Computed values

Task: estimate the r2SCAN-D4//PBE0-D3(BJ) result for the gas-phase reaction Al2(CH3)6 → 2 Al(CH3)3 (remark: not checked against measurements).
Answer: ΔH_diss at 298 K 98.4 kJ/mol

Q: What does r2SCAN+rVV10//PBE0-D3(BJ) give for the gas-phase reaction Ta2F10 → 2 TaF5 (remark: not checked against measurements)?
A: The ΔH_diss at 298 K is 109.6 kJ/mol.

Q: What does r2SCAN-D4//PBE0-D3(BJ) give for the gas-phase reaction [Sc(iBu)3]2 → 2 Sc(iBu)3 (remark: not checked against measurements)?
A: The dissociation enthalpy ΔH at 298 K is 174.2 kJ/mol.

Q: What does ωB97M(2)//PBE0-D3(BJ) give for the gas-phase reaction [Sb(OSiMe3)3]2 → 2 Sb(OSiMe3)3 (remark: not checked against measurements; the dimer is a loose pair)?
A: The dissociation enthalpy ΔH at 298 K is 62.7 kJ/mol.

Task: estimate the ωB97M-V//PBE0-D3(BJ) result for the gas-phase reaction [Sr(Me-amd)2]2 → 2 Sr(Me-amd)2 (Me-amd: N,N'-dimethylacetamidinato) (remark: not checked against measurements).
Answer: dissociation enthalpy ΔH at 298 K 191.1 kJ/mol, Gibbs free energy of reaction at 298 K and 1 bar 136 kJ/mol, Gibbs free energy of reaction at 500 K and 1 bar 96 kJ/mol and Gibbs free energy of reaction at 700 K and 1 bar 56 kJ/mol

Task: estimate the ωB97M(2)//PBE0-D3(BJ) result for the gas-phase reaction [In(nPr)3]2 → 2 In(nPr)3 (remark: the dimer is a loose pair).
Answer: dissociation enthalpy ΔH at 298 K 32.6 kJ/mol

Q: What does PBE0-D3(BJ) give for the gas-phase reaction [ScEt3]2 → 2 ScEt3 (remark: not checked against measurements)?
A: The dissociation enthalpy ΔH at 298 K is 195.5 kJ/mol and the molar reaction entropy Δ_rS_m at 298 K and 1 bar is 200 J/(mol K).

Task: estimate the ωB97M(2)//PBE0-D3(BJ) result for the gas-phase reaction [TiEt4]2 → 2 TiEt4 (remark: not checked against measurements; the dimer is a loose pair).
Answer: dissociation enthalpy ΔH at 298 K 19.2 kJ/mol